DFT results

Task: estimate the r²SCAN+U result for CuTi2O2(PO4)2 (P21/c).
Answer: mean atomic volume 11.3 Å^3/atom

Q: What does a photodiode's simulation (drift-diffusion from r²SCAN+rVV10 and HSE06, with an input set by hand) give for Mg2ZnTe3 (Cc) (wavelength: 355, thickness: 2000, diameter: 80, bias: 5, gap: HSE06, bands: semilocal, shift: 0.58) (remark: with an input set by hand)?
A: The photodiode cut-off frequency is 9.85 GHz, the quantum efficiency η at λ = 355 nm is 100 %, the bandwidth-efficiency product (BEP) is 9.82 GHz and the saturation photocurrent density is 811.4 A/cm².

Task: estimate the r²SCAN+rVV10 result for In<sub>3</sub>SbSe<sub>6</sub> (P-1, No. 2).
Answer: calculated minimum direct energy gap 1.43 eV

Task: estimate the r²SCAN's bands fitted to HSE06's (with spin-orbit coupling) result for the lead lanthanum sulfide PbLa<sub>2</sub>S<sub>4</sub> (I-42d, No. 122).
Answer: SOC-included HSE06 gap of the input bands 2.53 eV

Task: estimate the AMSET without the carriers' screening of phonons (r²SCAN's bands fitted to HSE06's, with spin-orbit coupling) result for ordered MgSiAs<sub>0.5</sub>P<sub>1.5</sub> (C2, No. 5).
Answer: p-type PF_max (AMSET, best axis, 900 K) 17.5 μW/(cm K²), σ (p = 10¹⁹ cm⁻³, 900 K, AMSET) 14 S/cm and hole mobility at p = 10¹⁹ cm⁻³ and 900 K (AMSET) 8 cm²/Vs

Q: What does r²SCAN0 give for palmierite-type Ba3Nb2O8 (R-3m)?
A: The magnetization M is 0.00 μ_B/atom.

Q: What does r²SCAN give for the barium lead bismuth oxide Ba<sub>4</sub>PbBi<sub>3</sub>O<sub>12</sub> (P-1, No. 2)?
A: The crystal density is 7.99 g/cm^3, the energy above the convex hull of competing phases is 8 meV/atom, the cohesive energy (E<sub>coh</sub>) is 4.57 eV per atom and the N(E<sub>F</sub>) is 0.13 per eV per atom.

Task: estimate the r²SCAN+rVV10 result for NaAlPH (P3m1, No. 156).
Answer: crystal density 1.97 g/cm^3, energy above the convex hull of competing phases 20 meV/atom and cohesive energy (E<sub>coh</sub>) 3.25 eV per atom

Task: estimate the r²SCAN result for the lithium titanium nitride LiTi<sub>3</sub>N<sub>4</sub> (Cmmm, No. 65).
Answer: crystal density 4.63 g/cm^3, energy above the convex hull of competing phases 17 meV/atom, cohesive energy (E<sub>coh</sub>) 6.07 eV per atom and N(E<sub>F</sub>) 0.18 per eV per atom

Task: estimate the r²SCAN result for the hafnium nickel silicide HfNi<sub>2</sub>Si<sub>2</sub> (I4/mmm, No. 139).
Answer: magnetization M 0.00 μ_B/atom

Task: estimate the r²SCAN result for the scandium selenide Sc<sub>5</sub>Se<sub>6</sub> (C2/m, No. 12).
Answer: phonon-limited resistivity at 300 K along the most conductive direction (r2SCAN, with any spin-orbit correction) 31.79 uOhm cm and density × phonon-limited electrical resistivity at 300 K 180.6 μΩ cm g/cm³

Q: What does r²SCAN+rVV10 give for Bi<sub>3</sub>AsTe<sub>3</sub>S<sub>3</sub>(010) surface (Cm, No. 8)?
A: The specific surface energy is 0.44 J m-2.

Q: What does r²SCAN+U, quasi-harmonic to first order give for the sodium nickel oxide Na<sub>4</sub>NiO<sub>4</sub> (P-1, No. 2)?
A: The orientation-averaged CLTE at 300 K calculated with r²SCAN+U is 17.0 10⁻⁶/K, the r²SCAN+U average coefficient of linear thermal expansion between 300 and 1000 K is 19.0 10⁻⁶/K, the average Grüneisen parameter at 300 K (r2SCAN+U) is 1.044 and the αK_T at 300 K from r²SCAN+U is 2.70 MPa/K.

Task: estimate the r²SCAN+DMFT at 600 K with no U on the anions, paramagnetic, at long wavelengths result for sarcopside-type Ni<sub>3</sub>(PO<sub>4</sub>)<sub>2</sub>.
Answer: n(ω→0) from DMFT 1.72

Task: estimate the r²SCAN result for the Fe-Co compound FeCo<sub>2</sub> (P4/mmm, No. 123).
Answer: width of the energy window where the principal components of Re ε differ in sign 0.00 eV, C* (CIE L*C*h) 3, color coordinate L* 76, redness (a*) 2, b* -1 and minimum plasma frequency over polarization directions 6.98 eV

Task: estimate the r²SCAN result for the (010) surface plane of cesium neodymium mercury selenide CsNdHgSe<sub>3</sub> (Cmcm, No. 63) (remark: 4f levels left out).
Answer: ionization potential (IP) 3.25 eV